{"compound": "a shorted capacitor of tetragonal (P4mm) PbTiO3 (001) between Rh(001) electrodes", "system": "17 cation planes thick, ending in TiO2, fcc Rh strained to fit the film, abrupt single-domain model, at the interface that the polarization points away from", "method": "r2SCAN+rVV10", "remark": "not checked against measurements", "N_contacts/A for O(film)–Rh(electrode) [per nm²]": 13.3, "minimum distance between O in the film and Rh in the electrode [Å]": 2.03, "mean contact distance between the film's oxygen and the electrode's rhodium atoms [Å]": 2.03, "N_contacts/A for Ti(film)–Rh(electrode) [per nm²]": 26.6, "minimum distance between Ti in the film and Rh in the electrode [Å]": 2.99, "mean contact distance between the film's titanium and the electrode's rhodium atoms [Å]": 2.99}
{"compound": "gas-phase reaction Sc(Me-amd)3 → Sc(Me-amd)2(CH3) + CH3NCNCH3", "system": "Me-amd: N,N'-dimethylacetamidinate", "method": "transition-state theory on PBE0-D3(BJ) with Lindemann falloff", "remark": "the same calculation in ωB97M-V missed its lab check on main-group rates; the saddle lies below the separated products; a bond opens before this saddle, over an unknown barrier", "log₁₀ k_ub (s⁻¹), upper bound at T = 300 °C and p(N2) = 100 Pa": -9.2}
{"compound": "α-cristobalite SiO2(101) with 4.9 Q³ silanols per nm²", "system": "reaction O-[C3H9Si]* + Ru(EtCp)2 → O-Ru(EtCp)* + [C3H9Si]EtCp (Ru(EtCp)2 = bis(ethylcyclopentadienyl)ruthenium) at a full inhibitor layer of (dimethylamino)trimethylsilane (bound by SiMe3(NMe2) + H* → SiC3H9* + C2H7N; 2.5 per nm²), 1.63 nm² of surface per supercell", "method": "HSE06-D3(BJ)//r2SCAN+rVV10", "remark": "not checked against measurements; from a constrained structure, not a true saddle", "transition-state energy relative to the separated reactants [eV]": 4.68, "reaction barrier from the adsorbed state [eV]": 5.36}
{"compound": "a-Al2O3 with an OH site density of 7.2 sites/nm²", "system": "reaction [C6H6N]* + Mo(MeCp)(CO)2(NO) → [C6H6N]Mo(MeCp)(CO)(NO)* + CO (Mo(MeCp)(CO)2(NO) = dicarbonyl(methylcyclopentadienyl)(nitrosyl)molybdenum) at a full inhibitor layer of aniline (bound by aniline + OH* → C6H6N* + H2O; 4.5 per nm²), lateral cell area 1.11 nm², under 10 Pa of gas", "method": "transition-state theory on ωB97M-V//r2SCAN+rVV10", "remark": "not checked against measurements; from a constrained structure, not a true saddle; one patch of a glass that a learned potential made; the final products' energy is unknown; the slab has a lower form; with estimated vibrations", "log10(net TOF / s⁻¹) at 150 °C, without competing reactions": -48.5, "log10(net TOF / s⁻¹) at 250 °C, without competing reactions": -39.7, "log10(net TOF / s⁻¹) at 350 °C, without competing reactions": -33.8}
{"compound": "bixbyite In2O3", "system": "germanium-nitrogen pair (Ge_In–N_O), charge +3, spin 1/2, on the In site with 6 O at a mean 2.19 Å, about C1 symmetry, nucleus: O with 1 Ge at 1.93 Å and 3 In at 2.19 to 2.28 Å, 2.87 Å from the atom with the most spin", "method": "PBEsol on HSE06 geometries", "isotropic part of the ¹⁷O hyperfine tensor [MHz]": -6.32, "anisotropic ¹⁷O hyperfine coupling constant b (A∥ = a + 2b) [MHz]": -3.69, "e²qQ/h for ¹⁷O [MHz]": -3.17, "spin density integrated over the atom's Voronoi cell [electrons]": 0.022}
{"compound": "freestanding HfO2 membrane with (001) faces and 2 cation layers, derived from the monoclinic P21/c polymorph", "system": "2 O per face in a 26 Å² surface unit cell, each replaced with 2 F", "method": "HSE06 on r2SCAN+rVV10 geometries", "remark": "this method missed its lab check; the k-mesh can miss a band edge", "IE from the bulk valence band edge (two-face mean) [eV]": 10.51}
{"compound": "gas-phase protolysis Ru(CH3)Cp(CO)2 + HI → RuCpI(CO)2 + CH4", "method": "transition-state theory with Eckart tunneling on r2SCAN-D4//ωB97X-D3(BJ)", "remark": "the same calculation in ωB97M-V missed its lab check on rates", "log10 of the bimolecular rate constant in cm³/(molecule·s) at 100 °C (high-pressure limit)": -21.7, "log10 of the bimolecular rate constant in cm³/(molecule·s) at 200 °C (high-pressure limit)": -20.0, "log10 of the bimolecular rate constant in cm³/(molecule·s) at 300 °C (high-pressure limit)": -18.8, "log10 of the bimolecular rate constant in cm³/(molecule·s) at 400 °C (high-pressure limit)": -18.0}
{"compound": "hexagonal AlN", "space_group": "P6_3mc, hexagonal", "system": "wurtzite-type, stretched along [10-10] with transverse and shear stresses relaxed to zero", "method": "DFT-r2SCAN", "ΔV/V_0 at 15% tensile strain [%]": 7.2, "ΔV/V_0 at 15.6% tensile strain [%]": 6.4}
{"compound": "parallel-stacked bilayer InSe in the AbbA BccB configuration", "system": "anions in capital letters, lowest plane first, gate-doped equally from both sides, carrier distribution at 300 K, atoms not allowed to move", "method": "rev-vdW-DF2", "remark": "not checked against measurements; rough if the carriers fill a light pocket", "Fermi level relative to the valence band maximum at a hole density of 3×10¹³ cm⁻² [meV]": 22, "Fermi level relative to the valence band maximum at a hole density of 1×10¹³ cm⁻² [meV]": 55, "Fermi level relative to the valence band maximum at a hole density of 0.3×10¹³ cm⁻² [meV]": 88, "Fermi energy measured from the conduction band edge at a sheet electron density of 0.3×10¹³ cm⁻² [meV]": 58, "Fermi energy measured from the conduction band edge at a sheet electron density of 1×10¹³ cm⁻² [meV]": 135, "Fermi energy measured from the conduction band edge at a sheet electron density of 3×10¹³ cm⁻² [meV]": 380}
{"compound": "gaseous VO2(OH)", "system": "name: hydroxodioxovanadium", "method": "B2GP-PLYP-D3(BJ)//ωB97X-D3(BJ)", "remark": "not checked against measurements; the double hybrid and the other functionals disagree", "anion vertical electron detachment energy (VEDE) [eV]": 1.89}
{"compound": "HCOO* on Mo(111)", "system": "slab area 1.2 × 10⁻¹⁴ cm² per cell", "method": "rev-vdW-DF2", "Ē_f per adsorbate (θ = 0.8 nm⁻², zero of energy: H2O(g), CH4(g), H2(g)) [eV]": -0.25, "Ē_f per adsorbate (θ = 2.5 nm⁻², zero of energy: H2O(g), CH4(g), H2(g)) [eV]": -0.32, "Ē_f per adsorbate (θ = 5.0 nm⁻², zero of energy: H2O(g), CH4(g), H2(g)) [eV]": -0.31, "Ē_f per adsorbate (θ = 5.8 nm⁻², zero of energy: H2O(g), CH4(g), H2(g)) [eV]": -0.26, "Ē_f per adsorbate (θ = 7.5 nm⁻², zero of energy: H2O(g), CH4(g), H2(g)) [eV]": 0.08, "Ē_f per adsorbate (θ = 8.3 nm⁻², zero of energy: H2O(g), CH4(g), H2(g)) [eV]": 0.34}
{"compound": "the fourth transition state in the aqueous cleavage of the Si-N bond of Si(NH2)F2-N(SiH3)2 (a cluster model of silicon nitride) by acid hydrolysis with H3O⁺", "system": "3 further explicit waters, etchant at 1 mol/L, associative path; at this point: Si-N breaks", "method": "ωB97M-V/SMD//B3LYP-D4", "WBI(Si–N_leaving)": 0.12, "intrinsic atomic orbital partial charge on the central silicon atom [e]": 2.03, "IAO charge q(N) of the leaving atom [e]": -1.16}
{"compound": "NiAs-type BiPt", "system": "monocrystalline with (10-10) top facet, current flow in the plane of that facet and normal to [-12-10], zero surface specularity", "method": "r2SCAN + a Boltzmann size-effect model", "remark": "not checked against measurements; its bulk resistivity comes from a calculation that missed its lab check", "resistivity at 295 K for a film thickness of 5 nm [μΩ·cm]": 27.3, "resistivity at 295 K for a film thickness of 10 nm [μΩ·cm]": 21.4, "resistivity at 295 K for a film thickness of 20 nm [μΩ·cm]": 17.8}
{"compound": "gaseous ZrOCl2⁻", "system": "doublet, anion of: dichlorooxozirconium", "method": "ωB97X-D3(BJ)", "ZPE [eV]": 0.115}
{"compound": "gas-phase addition TS for MoOF4 + SiH4 → MoH(SiH3O)F4", "system": "along the singlet reaction coordinate", "method": "ωB97X-D3(BJ)", "breaking Si–H bond length [Å]": 1.76, "Mayer bond order of the breaking Si–H bond": 0.37, "length of the developing molybdenum–hydrogen bond [Å]": 1.81, "Mayer bond order of the developing molybdenum–hydrogen bond": 0.58, "length of the developing silicon–oxygen bond [Å]": 1.91, "Mayer bond order of the developing silicon–oxygen bond": 0.55}
{"compound": "the gas-phase ion-pair formation e⁻ + Hf(NEt2) → Hf⁺ + NEt2⁻ + e⁻", "method": "PBE0-D3(BJ)//ωB97X-D3(BJ)", "remark": "not checked against measurements; an atom's spin-orbit lowering may be too small", "thermochemical threshold at 0 K [eV]": 9.84}
{"compound": "amorphous InGaZnO4 (cooled at 270 K/ps)", "system": "O atom (bonded to 2 In and 2 Zn at 1.87 to 2.22 Å), defect-free, quenched sample 3", "method": "r2SCAN with semicore states", "remark": "such values missed their lab check; a learned potential made the glass", "C_Q(¹⁷O) [MHz]": -1.77}
{"compound": "single Cu adatom on graphene under 3% of biaxial tension", "method": "transition-state theory on PBEsol with r2SCAN+rVV10's prefactor", "remark": "the same calculation in r2SCAN+rVV10 missed its lab check on barriers; only a scale, as the barrier is under 3 kT", "hop frequency per pathway in the easiest direction at 25 °C [s⁻¹]": 6.3e+11, "hop frequency per pathway in the easiest direction at 100 °C [s⁻¹]": 7.9e+11, "hop frequency per pathway in the easiest direction at 250 °C [s⁻¹]": 1e+12, "hop frequency per pathway in the easiest direction at 400 °C [s⁻¹]": 1.2e+12}
{"compound": "O interstitial in 3:2:1 (In:Ga:Zn) amorphous In-Ga-Zn oxide", "system": "at a site where it rests at charge 0 as a peroxide ion, with O bonded to In at 2.15 Å, Zn at 2.17 Å, In at 2.55 Å, and O bonded to Ga at 1.88 Å, Zn at 2.19 Å", "method": "DFT-r2SCAN", "remark": "a learned potential made the glass; not checked against measurements, and a related check on crystals missed; one site in one model", "(2−/0) CTL above the VBM [eV]": 0.65}
{"compound": "gaseous SnCl3(OSiMe3)", "system": "name: trichloro(trimethylsiloxo)tin", "method": "PBE0-D3(BJ)//ωB97X-D3(BJ)", "remark": "not checked against measurements", "vertical IP [eV]": 10.08, "adiabatic ionization potential [eV]": 9.18, "E(neutral) − E(anion) with both at the neutral equilibrium geometry [eV]": 1.00, "adiabatic electron affinity (EA_a) [eV]": 2.31, "anion vertical electron detachment energy (VEDE) [eV]": 3.62}
{"compound": "the reaction MoO2Cl2* → MoOCl2* + O* on Si-terminated tetragonal MoSi2(112) precovered with 16.9 Si per nm²", "system": "1.24 nm² cell", "method": "harmonic transition-state theory on optB88-vdW//rev-vdW-DF2", "remark": "the same calculation in rev-vdW-DF2 missed its lab check on clean surfaces' barriers; the surface itself rearranges; the layer rearranges into a lower form than its reference; the layer has a lower arrangement that the search missed; the saddle has no imaginary mode on a rigid slab; counts from the reactant's rearranged layer; the top may be too high, as its layer is in a higher form than the reactant's; the saddle is mainly another motion than the bond's breaking; may be too fast, as any rise to the separated fragments isn't counted; further bonds break past the saddle", "log10 of the rate constant of the forward reaction in s⁻¹ at 200 °C": 8.5, "log10 of the rate constant of the forward reaction in s⁻¹ at 300 °C": 8.9, "log10 of the rate constant of the forward reaction in s⁻¹ at 400 °C": 9.3}
{"compound": "pristine Ru(0001)", "system": "surface Ru atom (bonded to H and 9 Ru, and to C of the adsorbate; level with the adsorbate-free surface's top heavy atom; one of 4 alike) beside intact adsorbed Pt(MeCp)Me3, adsorbed at a surface density of 0.99 × 10¹⁴ per cm²", "method": "PBEsol ΔSCF on r2SCAN+rVV10 geometries", "remark": "its lab check passed, but had no case like this; partly dissociated, with a bond stretched by over 18%; at best metastable, as a reacted form is lower", "Ru 3d5/2 XPS peak position on a Fermi-referenced binding-energy scale calibrated with one measured line [eV]": 279.81, "ΔE_B(Ru 3d5/2) relative to the substrate line [eV]": -0.18}
{"compound": "orthorhombic CaSi", "space_group": "Cmcm, orthorhombic", "system": "interstitial silicon (Si_i)", "method": "DFT-r2SCAN", "remark": "another form may be the real one", "defect relaxation volume (192-site supercell) [Å^3]": 30.2, "minimum interatomic distance between the defect atom and Si [Å]": 2.18}
{"compound": "freestanding ZrO2 membrane with (100) faces and 6 cation layers, derived from the monoclinic P21/c polymorph", "system": "bare 2×1 slab", "method": "HSE06 on r2SCAN+rVV10 geometries", "remark": "this method missed its lab check; the k-mesh can miss a band edge", "IE from the bulk valence band edge (two-face mean) [eV]": 8.52}
{"compound": "a-In–Ga–Zn–O with cation ratio In:Ga:Zn = 1:3:6", "system": "Zn atom (bonded to 4 O; 3.39 Å from the defect) at an O vacancy (charge 0; the missing O was bonded to 2 Ga and 2 Zn; nearest metals Ga at 1.4 Å, Ga at 1.6 Å, Zn at 2.1 Å, Zn at 2.5 Å and Zn at 3.3 Å)", "method": "DFT-r2SCAN", "remark": "such values missed their lab check; a learned potential made the glass", "⁶⁷Zn quadrupolar coupling constant C_Q [MHz]": 24.7, "electric-field-gradient (EFG) asymmetry η": 0.85}
{"compound": "amorphous indium gallium oxide with an atomic In:Ga ratio of 1:1", "system": "In atom (bonded to 5 O; to 6 O without the defect; 3.96 Å from the defect) at interstitial H (charge -1; as a hydroxyl; nearest metals Ga at 2.5 Å, In at 2.7 Å, Ga at 2.8 Å, In at 3.1 Å and Ga at 3.3 Å)", "method": "HSE06 on r2SCAN geometries", "remark": "such values missed their lab check, which had only other elements; a learned potential made the glass; it may ionize in a larger cell; metals trap two of the electrons, and in HSE06 such forms are almost never as stable as charge +1; includes a lasting rearrangement of the glass", "¹¹⁵In nuclear quadrupole coupling constant (C_Q) [MHz]": 246}
{"compound": "amorphous In-Ga-Zn oxide (In:Ga:Zn = 4:2:3)", "system": "O atom (bonded to 1 In, 1 Ga and 1 Zn at 1.80 to 2.14 Å), defect-free, quenched sample 1", "method": "r2SCAN with semicore states", "remark": "such values missed their lab check; a learned potential made the glass", "C_Q(¹⁷O) [MHz]": -3.41}
{"compound": "GaAs", "system": "carbon at the arsenic position (C_As), most favourable atomic arrangement for each defect charge", "method": "DFT-HSE06", "trace of the relaxation volume tensor for q = -1, E_F at the VBM [Å^3]": -28.1, "charge-state -1 relaxation volume, Fermi level pinned to the conduction band edge [Å^3]": -46.9, "linear strain dependence of the formation energy under in-plane biaxial tension on (001), defect charge -1, Fermi level pinned at the valence band edge [meV/%]": 146, "∂E_form/∂ε for [110] uniaxial loading with free lateral relaxation, tensile strain positive, charge -1, Fermi energy at the VBM [meV/%]": 71}
{"compound": "Cl-covered Si(001)-2×1 with rebonded SB steps", "system": "reaction Si2H6(g) + Cl* → SiH3* + SiH3Cl(g) (exchange with a surface group; the two bonds swap partners) at a surface Si atom that is rebonded to a step, 4.73 nm² cell", "method": "HSE06-D3(BJ)//r2SCAN+rVV10 with a CCSD(T) cluster correction", "remark": "not checked against measurements", "binding energy before reaction (negative if bound) [eV]": -0.37}
{"compound": "MnP-type NiSi(010) / one sheet of graphene / MnP-type NiSi(010) junction", "system": "bottom to top, 3:16:3 surface-cell match, max strain 1.9%, close-packed rows of each layer rotated 10° then 10° from the layer below, zigzag rows for the sheet", "method": "r2SCAN+rVV10", "remark": "an idealized interface; a lower structure may exist", "interlayer spacing (between the lower NiSi and the graphene) [Å]": 2.32, "shortest Si-C distance (between the lower NiSi and the graphene) [Å]": 2.02, "shortest Ni-C distance (between the lower NiSi and the graphene) [Å]": 2.32}
{"compound": "wurtzite Al0.75Sc0.25N with B on 8.33% of the cation sites", "system": "(0001) film at -3% biaxial strain, one quasi-random Al32Sc12B4N48 cell, uniform polarization reversal through the layered hexagonal structure", "method": "DFT-r2SCAN", "remark": "not checked against measurements", "polarization reversal barrier [meV per formula unit]": 346.6, "energy of the switched state referenced to the as-built state, dopants staying on the same sites [meV per formula unit]": -3.5}
{"compound": "Mo(CO)6 on the (0001) face of β-Si3N4 with surface densities of 6.0 nm⁻² F and 6.0 nm⁻² NH", "system": "molecularly adsorbed at 0.67 per nm²", "method": "r2SCAN+rVV10", "closest H···O hydrogen-bonding contact, surface N-H as donor [Å]": 2.29}